Computed values

Within HSE06, a substitutional Ga impurity at the Al site neighboring a substitutional Ga impurity at the Al site in alpha-Al2O3 in #167 (charge -1, spin 1/2, about C1 symmetry, nucleus: O with 3 Al at 1.81 to 1.93 Å, 2.27 Å from the atom with the most spin) (remark: this charge is never the stable one) is found to have an integrated p spin density inside the atomic PAW sphere of 0.026 electrons.

Within HSE06, a substitutional La impurity at the Hf site neighboring a substitutional Ta impurity at the Hf site in ordered Hf0.5Zr0.5O2 in #7 (polar orthorhombic phase, Hf and Zr in alternate (001) planes, charge +1, spin 1/2, about C1 symmetry, nucleus: O with 2 Hf at 2.03 to 2.15 Å and 1 Zr at 2.16 Å, 4.55 Å from the atom with the most spin) (remark: a lower, rearranged state exists) is found to have an integrated p spin density inside the atomic PAW sphere of 0.020 electrons.

Within HSE06, a substitutional Y impurity at the Hf site neighboring a Cu interstitial in monoclinic HfO2 (charge +1, spin 1/2, about C1 symmetry, nucleus: O with 1 Cu at 1.91 Å, 2 Hf at 2.10 to 2.18 Å and 1 Y at 2.26 Å, 1.91 Å from the atom with the most spin) is found to have an integrated p spin density inside the atomic PAW sphere of 0.077 electrons.

A substitutional Ir impurity at the Si site in α-quartz SiO2 in #154 (charge -1, spin 1, about C2 symmetry, nucleus: O with 1 Si at 1.60 Å and 1 Ir at 1.95 Å, 1.95 Å from the atom with the most spin, mean of 2 alike) was studied in HSE06, where its integrated p spin density inside the atomic PAW sphere equals 0.088 electrons.

A substitutional Au impurity at the Zr site in monoclinic ZrO2 (charge +2, spin 1/2, about C1 symmetry, nucleus: O with 1 Au at 2.01 Å and 2 Zr at 2.18 to 2.26 Å, 2.64 Å from the atom with the most spin) was studied in HSE06, where its integrated p spin density inside the atomic PAW sphere equals 0.034 electrons.